formula & space group & case & theory & remark & result \\
\hline
Nb & Im-3m & copper on the niobium sublattice at the γ_us configuration for (110) slip by 1/2[1-11] & PBEsol on r2SCAN geometries & not checked against measurements & segregation energy (on the site nearest the fault plane, negative if bound) -0.002 eV \\
amorphous InGaZnO4 (cooled at 3 K/ps) & - & O atom (bonded to 1 In and 3 Zn at 1.93 to 2.16 Å), defect-free, quenched sample 4 & r2SCAN with semicore states & such values missed their lab check; a learned potential made the glass; the sign means little, as η is near 1 & quadrupole coupling C_Q of ¹⁷O -2.41 MHz \\
surface-fluorinated α-Al2O3(0001), 15.3 F nm⁻² & - & reaction Al* + 3 F* + HI(g) → Al vacancy + AlF2I(g) + HF(g) at a top Al atom (originally bonded to 3 O and 3 F), 1.37 nm^2 surface supercell & rev-vdW-DF2//r2SCAN+rVV10 & r2SCAN+rVV10 missed its lab check on which materials etch & overall reaction energy per atom removed 4.35 eV \\
boron at the coincidence-lattice interface of molybdenum (110) with the tantalum-terminated (0001) face of WC-type TaN & - & minimum-energy site, areal solute density 1/1.05 nm⁻², commensurate 15:14 surface cells, θ = 0.4°, ε(TaN) = 1.4%, -0.7% & DFT-r2SCAN & an idealized interface, with no sites tried inside the TaN & shortest B-Mo distance from the solute 2.08 Å; shortest B-Ta distance from the solute 2.15 Å; Bader charge of the B solute -1.56 e; Voronoi volume of the B solute 10.1 Å³ \\
the reaction Al(CH3)* → Al* + CH3* on Rh(211) & - & - & optB88-vdW//rev-vdW-DF2 & the same calculation in rev-vdW-DF2 missed its lab check & activation barrier from the adsorbed reactant 0.40 eV \\
reaction Ru(Me-amd)(CO)* → Ru(Me-amd)* + CO* on Ru(10-15) & - & Me-amd: N,N'-dimethylacetamidinate & harmonic transition-state theory on optB88-vdW//rev-vdW-DF2 & the same calculation in rev-vdW-DF2 missed its lab check on barriers & log10 of the forward rate constant in s⁻¹ (200 °C) 11.9; log10 of the forward rate constant in s⁻¹ (300 °C) 12.1; log10 of the forward rate constant in s⁻¹ (400 °C) 12.2; log10 of the backward rate constant in s⁻¹ (300 °C, per site at unit coverages) 11.7 \\
the second transition state in the aqueous cleavage of the Sc-O bond of Sc(OH)2(H2O)-OSc(OH)2(H2O) (a cluster model of Sc2O3) by HCl & - & 3 further explicit waters, etchant at 1 mol/L, its parts already together, a path on which the metal first binds the new group; at this point: Sc-O breaks & ωB97M-V/SMD//B3LYP-D4 & - & Sc-O Wiberg bond order (bond to the leaving group) 0.06; intrinsic atomic orbital charge on the central Sc 1.32 e; intrinsic atomic orbital charge on the leaving O -0.88 e \\
SiCl4 adsorbed on the clean C54 TiSi2(001) surface & - & molecular adsorption, coverage 0.64 nm⁻² & optB88-vdW & the thin slab distorts; the surface is metastable, as it has a lower form; at best metastable, as a reacted form is lower in r2SCAN+rVV10 & shortest bond from adsorbate Cl to surface Ti 2.76 Å \\
the reaction Ti(HI)(NH)* → Ti(NH)* + HI* on N/Ti-terminated TiN(100) & - & - & harmonic transition-state theory on RPBE//rev-vdW-DF2 & - & log10 of the forward rate constant in s⁻¹ (200 °C) 7.1; log10 of the forward rate constant in s⁻¹ (300 °C) 8.3; log10 of the forward rate constant in s⁻¹ (400 °C) 9.0; log10 of the backward rate constant in s⁻¹ (300 °C, per site at unit coverages) 13.0 \\
amorphous SiO2 film surface with an areal OH density of 4.1/nm² & - & reaction aniline → NHPh* + H* (by N-H scission, opening one of the surface's Si-O bonds), simulation cell cross-section 1.45 nm² & HSE06-D3(BJ)//r2SCAN+rVV10 & r2SCAN+rVV10 missed its lab check on barriers; one patch of a glass that a learned potential made; the slab has a lower form & activation barrier (from the adsorbed state) 1.81 eV; transition-state energy (relative to the separated reactants) 0.65 eV \\
gas-phase dissociative ionization e⁻ + TiF2(NMe2) → TiF(NMe2)⁺ + F + 2 e⁻ & - & - & ωB97M-V//ωB97X-D3(BJ) & not checked against measurements & thermochemical threshold energy at 0 K 13.03 eV \\
reaction Ir(EtCp)(cod)* + O* → Ir(cyclo[CCH2CH2CHCHCH2CH2CH])(EtCp)* + OH* on Ir(111) & - & cod: 1,5-cyclooctadiene & r2SCAN+rVV10//rev-vdW-DF2 & this method puts whole depositions too far uphill & reaction energy (each species adsorbed separately) -2.71 eV \\
pristine W(110) & - & reaction MoO2Cl2 → MoOCl2* + O* at a full inhibitor layer of pyridine (bound by pyridine → C5H4N* + ½ H2; 4.7 per nm²), less one molecule per cell,, simulation cell cross-section 1.48 nm² & r2SCAN+rVV10 & not checked against measurements; the inhibitors move aside, over an unknown barrier & reaction energy (from the separated reactants to the adsorbed products) -4.85 eV \\
CH3CH2CH2CH2 adsorbed on the Co/Si termination of CoSi(100) & - & - & rev-vdW-DF2 & - & net Bader charge on the adsorbate -0.58 e; work function change on adsorption (one adsorbate per 1.17 nm²) -0.55 eV; highest harmonic wavenumber of the adsorbate 3008 cm-1 \\
(110) face of zinc-blende ZnS covered with one H2S per outermost zinc atom, with one in three molecules dissociated into SH and H & - & band of the wag of SH2 bonded to Zn (the lower in wavenumber of 2 such; 3 modes per cell), supercell cross-section 1.2 nm² & DFT-PBEsol & not checked against measurements & infrared intensity (per cell, field normal to the surface) 8.7 km/mol \\
Cu_6 adsorbed on 4H-SiC(0001) precovered with 1 ML of H (one atop each topmost Si) & - & putative global minimum, unreacted with the surface & HSE06+D3(BJ)//r2SCAN+rVV10 & the same calculation in r2SCAN+rVV10 missed its lab check; rests on an intact structure that is metastable against reacting with the surface & binding energy per atom against isolated adatoms (positive if bound) 1.50 eV; binding energy per atom against free atoms (positive if bound) 1.96 eV; energy to split into adsorbed clusters of 4 and 2 atoms 2.20 eV \\
ZrO2 in the tetragonal P42/nmc phase with 6.25% germanium substitution on the cation sublattice & - & fully relaxed, single Zr30Ge2O64 SQS & r2SCAN+rVV10 & not checked against measurements & mean optical permittivity 5.04 \\
zinc-blende BP & F-43m & interstitial Cl & DFT-HSE06 & a lower state may be missing; this method missed its lab check & transition level above valence band (+1/0) 1.39 eV; transition level below conduction band (+1/0) 0.58 eV \\
unpassivated IrO2(110) surface & - & etch step ClF3(g) → ClF (near the surface, with no covalent bond to it) + 2 F (each on 1 Ir) (ClF3 breaking its Cl-F bond), 1.20 nm^2 surface supercell & r2SCAN+rVV10 & not checked against measurements; a structure isn't fully relaxed & reaction energy (from the separated reactants to the product) -5.23 eV \\
gas-phase reaction NH3 + Si(OH)3(Si(OH)3) → SiH(OH)3 + Si(OH)3(NH2) & - & second reactant: a molecular model of an oxygen vacancy, which is an Si-Si bond; surface modeled: silica & transition-state theory with Eckart tunneling on PBE0-D3(BJ)//ωB97X-D3(BJ) & not checked against measurements; another of the model's groups binds in the highest saddle, which may lie too low; one step's saddle wasn't found in DFT & log10 of the rate constant in cm³ molecule⁻¹ s⁻¹ (100 °C, high-pressure limit) -25.7; log10 of the rate constant in cm³ molecule⁻¹ s⁻¹ (200 °C, high-pressure limit) -23.3; log10 of the rate constant in cm³ molecule⁻¹ s⁻¹ (300 °C, high-pressure limit) -21.7; log10 of the rate constant in cm³ molecule⁻¹ s⁻¹ (400 °C, high-pressure limit) -20.6 \\
gas-phase dissociation ZnH(OiPr)⁺ → ZnH + OiPr⁺ (rearranged) & - & - & ωB97M-V//ωB97X-D3(BJ) & not checked against measurements; unsure, as CCSD(T) disagrees & dissociation energy at 0 K 0.33 eV \\
aqueous cleavage of the Si-O bond of Si(OH)-O at a corner of the cube Si8O12, whose other corners bear H (a cluster model of SiO2) by HF2⁻ & - & extra explicit waters: 3, etchant: 1 M, mechanism: associative & LC-ωPBE-D3(BJ)/SMD//B3LYP-D4 & this method missed its lab check & Gibbs energy barrier at 25 °C (largest rise from the reactants or any minimum reached first) 59.8 kJ/mol; log10 of the Eyring rate per bond in s⁻¹ (25 °C, 1 mol/L of etchant) 2.3 \\
amorphous multicomponent oxide with In, Ga and Zn cations in a mole ratio of 4:2:3 & - & O atom (bonded to 2 In, 1 Ga and 1 Zn at 1.92 to 2.38 Å), undefected host, quenched structure no. 6 & DFT-r2SCAN & such values missed their lab check; a learned potential made the glass & quadrupole coupling C_Q of ¹⁷O 4.30 MHz; field-gradient asymmetry η 0.15 \\
amorphous In-Ga-Zn oxide (In:Ga:Zn = 5:1:3) & - & O atom (bonded to 3 In and 1 Ga at 2.13 to 2.20 Å), defect-free, quenched sample 4 & r2SCAN with semicore states & such values missed their lab check; a learned potential made the glass & quadrupole coupling C_Q of ¹⁷O -1.79 MHz \\
AlN(10-10) surface passivated with one fluorine atom on every top-layer aluminum and one hydrogen atom on every top-layer nitrogen & - & etch step *AlF + HF(g) → *AlF-F + H (on 1 N) (HF splitting its H-F bond), supercell cross-section 0.93 nm² & r2SCAN+rVV10 & the saddle covers only a later part of the step; charges from the smooth valence density & total Bader charge of the atoms that came from the gas (at the transition state) -0.14 e \\
monoclinic HfO2 & - & Hf-site In, spin-polarized, total moment 2 μB at charge state +1 and 1 μB at charge state 0 & HISS & the same atoms are lower as another defect; the host also self-traps holes; from an extrapolated curve; such barriers missed their lab check, and real ones can be far lower & classical capture barrier from the configuration-coordinate curves (hole capture at charge 0) 0.04 eV; Marcus capture barrier (hole capture at charge 0) 0.04 eV \\
Si–O bond cleavage in Si(OSiH3)(OH)2-OSiH3 (a cluster model of SiO2) by aqueous F⁻ in the presence of NH4⁺ & - & explicit solvation by 3 extra waters, 1 molar etchant in preassociated form, associative channel & r2SCAN-D4/SMD//B3LYP-D4 & this method missed its lab check; the change with temperature is unreliable & log10 of the Eyring rate per bond in s⁻¹ (80 °C, 1 mol/L of preassociated etchant) 2.5 \\
clean copper (111) surface & - & ordered monolayer of the phosphonic acid C4H11O3P (R-PO(OH)2 → RPO3H* + ½ H2, R = butyl), areal density 3.64 nm⁻², 1-molecule supercell & rev-vdW-DF2 & this kind of calculation missed its lab check; such changes were mostly too negative & change in work function on coating -1.02 eV \\
product complex of the gas-phase ligand exchange MoO2Br2 + Al(N(CH3)2)3 → MoO2(N(CH3)2)Br + Al(N(CH3)2)2Br & - & multiplicity: singlet & r2SCAN-D4//ωB97X-D3(BJ) & not checked against measurements & enthalpy at 298 K relative to the separated reactants -228.1 kJ/mol \\
process IF(g) + e⁻ → I⁺(g) + F(g) + 2e⁻ & - & - & r2SCAN-D4//ωB97X-D3(BJ) & not checked against measurements & thermochemical threshold energy at 0 K 13.07 eV \\
the first transition state in the aqueous cleavage of the Si-Si bond of Si(GeH3)(SiH3)(OH)-SiH3 (a cluster model of SiGe) by HF2⁻ & - & 3 further explicit waters, etchant at 1 mol/L, associative path; at this point: Si-F forms and 2 H transfers & ωB97M-V/SMD//B3LYP-D4 & - & Si-Si Wiberg bond order (bond to the leaving group) 0.94; intrinsic atomic orbital charge on the central Si 0.69 e; intrinsic atomic orbital charge on the leaving Si 0.35 e; Si-F Wiberg bond order (forming bond) 0.19 \\
monoclinic (P21/c) ZrO2 with Sb on 18.8% of the cation sites and compensating vacancies on 4.69% of the O sites & - & stress-free, one quasi-random Zr26Sb6O61 cell & DFT-r2SCAN & not checked against measurements & mean optical permittivity 5.09 \\